Computed values

crystal  case  theory  remark  result
clean p(2×2)-reconstructed Si0.5Ge0.5(100) surface with asymmetric dimers  O atom (bonded to O, and to Si of the surface) of intact adsorbed O2, coverage 0.82 per nm²  r2SCAN+rVV10  one random arrangement of the alloy; at best metastable, as a reacted form is lower  d_O-O 1.49 Å; adsorbate–surface O–Si bond length 1.71 Å; height relative to the topmost heavy atom of the surface before adsorption 1.1 Å
clean hexagonal La2O3(0001)  surface O atom (bonded to O and 3 La; 1.4 Å below the adsorbate-free surface's top heavy atom) beside reacted ClF3 (split into ClF (on La) and 2 × F (on La)), coverage 0.83 per nm²  r2SCAN+rVV10  other products may be lower  d_O-O 1.48 Å; O-La bond length (min) 2.42 Å; longest O-La bond distance 2.51 Å
α-cristobalite SiO2(101) with 4.9 single silanols per nm²  O atom (in C3H9O4Si; bonded to O and C) of the adsorbed product of the step O-SiHMe(OEt)* + O3 → O-SiH(OEt)(OOOMe)* (earlier: SiHMe(OEt)2 binds at O-H and loses OEt as EtOH), coverage 0.61 per nm²  r2SCAN+rVV10  the product may have lower forms  d_O-O 1.40 Å; r(O-C) 1.43 Å; height relative to the topmost heavy atom of the surface before adsorption 1.1 Å